Calculated properties

## vacuum-separated Hf0.5Zr0.5O2 (001) slab containing 7 cation planes and constructed from the non-centrosymmetric orthorhombic structure (space group Pca2_1), bulk polarization along c, layer-by-layer Hf/Zr ordering, no adsorbates, face labels follow the as-cut polarization
r2SCAN+rVV10 results
remark: not checked against measurements; the film left that phase as it relaxed, and what it became depends on the search
cation-plane spacing d(1–2), numbered inwards from the face at the positive end of the polarisation: 2.705 Å
cation-plane spacing d(2–3), numbered inwards from the face at the positive end of the polarisation: 2.665 Å
cation-plane spacing d(3–4), numbered inwards from the face at the positive end of the polarisation: 2.646 Å
cation-plane spacing d(4–5), numbered inwards from the face at the positive end of the polarisation: 2.641 Å
cation-plane spacing d(5–6), numbered inwards from the face at the positive end of the polarisation: 2.656 Å
cation-plane spacing d(6–7), numbered inwards from the face at the positive end of the polarisation: 2.645 Å

## free-standing (010) slab of monoclinic (P21/c) HfO2 with 6 cation layers, 1 NH3 adsorbed on each surface per 26 Å² cell
r2SCAN+rVV10 results
remark: not checked against measurements
interlayer separation Δz between cation planes 1 and 2 (plane 1 at the surface, two-face average): 2.589 Å
interlayer separation Δz between cation planes 2 and 3 (plane 1 at the surface, two-face average): 2.598 Å
interlayer separation Δz between cation planes 3 and 4 (plane 1 at the surface, two-face average): 2.587 Å

## vacuum-separated ZrO2 (111) slab containing 5 cation planes and constructed from the non-centrosymmetric orthorhombic structure (space group Pca2_1), bulk polarization along c, 1×2 supercell, OH⁻ on the positive termination and H⁺ on the negative one, each at a coverage of 3 per 92 Å² cell
r2SCAN+rVV10 results
remark: not checked against measurements
cation-plane spacing d(1–2), numbered inwards from the face at the positive end of the polarisation: 2.935 Å
cation-plane spacing d(2–3), numbered inwards from the face at the positive end of the polarisation: 2.930 Å
cation-plane spacing d(3–4), numbered inwards from the face at the positive end of the polarisation: 2.955 Å
cation-plane spacing d(4–5), numbered inwards from the face at the positive end of the polarisation: 2.955 Å

## substrate-free (001) film of beta-Ga2O3 (C2/m) made up of 6 cationic layers, clean slab, indexed to a 12.2 × 3.0 × 5.8 Å bulk cell
r2SCAN+rVV10 results
remark: not checked against measurements
interlayer separation Δz between cation planes 1 and 2 (plane 1 at the surface, two-face average): 2.754 Å
interlayer separation Δz between cation planes 2 and 3 (plane 1 at the surface, two-face average): 2.990 Å
interlayer separation Δz between cation planes 3 and 4 (plane 1 at the surface, two-face average): 2.708 Å

## substrate-free film of 2 cation layers cut parallel to (0001) from a wurtzite-type AlN crystal (P63mc), 2×2 slab, F⁻ on the positive side and H⁺ on the negative side, each at a coverage of 3 per 33 Å²
r2SCAN+rVV10 results
remark: not checked against measurements
cation-plane spacing d(1–2), numbered inwards from the face at the positive end of the polarisation: 2.488 Å